Computed values

Task: estimate the DFT (r2SCAN) result for an O atom (neighbours Ga at 1.84 Å (which has 4 O), Ga at 1.88 Å (4 O), In at 2.15 Å (4 O); 3.6 Å from the defect) at an O vacancy holding one H (charge -1; as H on metal; the missing O was bonded to 1 In and 2 Ga; nearest metals Ga at 1.4 Å, Ga at 1.6 Å, In at 2.4 Å, Ga at 2.8 Å and Ga at 3.4 Å) in a-InGaO (In:Ga = 1:5) (remark: such values missed their lab check; a learned potential made the glass; metals trap two of the electrons, and in HSE06 such forms are almost never as stable as charge +1).
Answer: ¹⁷O quadrupole coupling constant (C_Q) 5.20 MHz and EFG asymmetry parameter η 0.87

Q: What does DFT (r2SCAN) give for an O atom (bonded to 3 Ga; 3.87 Å from the defect) at interstitial H (charge +1; as a hydroxyl; nearest metals Ga at 2.2 Å, Ga at 2.4 Å, Ga at 2.6 Å, Ga at 3.1 Å and Zn at 3.3 Å) in a-GaZnO (Ga:Zn = 2:1) (remark: such values missed their lab check; a learned potential made the glass)?
A: The ¹⁷O quadrupole coupling constant (C_Q) is 5.01 MHz and the EFG asymmetry parameter η is 0.89.

Task: estimate the DFT (r2SCAN) result for an O atom (bonded to 3 Ga; 2.81 Å from the defect) at interstitial H (charge -1; as H on metal; nearest metals Ga at 1.6 Å, Ga at 2.3 Å, Ga at 2.8 Å, Ga at 2.9 Å and Zn at 3.0 Å) in a-GaZnO (Ga:Zn = 5:1) (remark: such values missed their lab check; a learned potential made the glass; usually not the lowest form at this charge).
Answer: ¹⁷O quadrupole coupling constant (C_Q) 5.71 MHz and EFG asymmetry parameter η 0.17